Simulation summary

According to PBEsol, HfNbCr2Mo4 (P4/mmm, #123) has a lowest zone-centre optic mode frequency (negative when imaginary) of 118.5 cm⁻¹. According to PBEsol, Mg3ZnO4 (Cmmm, #65) (-1.2% isotropic strain within the (001) plane) has a lowest zone-centre optic mode frequency (negative when imaginary) of 161.2 cm⁻¹ and an average high-frequency dielectric constant of 3.562. According to SevenNet-l3i5 (machine-learned potential), Tl3IrF6 (Fm-3m, #225) has a lowest zone-centre optic mode frequency (negative when imaginary) of -83.05 cm⁻¹. At the SevenNet-l3i5 (machine-learned potential) level, PbSi4C5 (I-4) shows a lowest zone-centre optic mode frequency (negative when imaginary) of 162.1 cm⁻¹. At the PET-OMAD-S (machine-learned potential) level, beta-Sn3N4 shows a lowest zone-centre optic mode frequency (negative when imaginary) of -266.2 cm⁻¹. At the PBEsol level, InGaAlP3 (P3m1, #156) shows a lowest zone-centre optic mode frequency (negative when imaginary) of 40.55 cm⁻¹. At the PET-OMAD-S (machine-learned potential) level, CuGaZn (Pmmm) shows a lowest zone-centre optic mode frequency (negative when imaginary) of 56.05 cm⁻¹. At the SevenNet-l3i5 (machine-learned potential) level, HfWNi2 (Pmmm, #47) (remark: doubtful: it relaxed to a cell whose proportions differ from the given one's by over 8%) shows a lowest zone-centre optic mode frequency (negative when imaginary) of 52.50 cm⁻¹.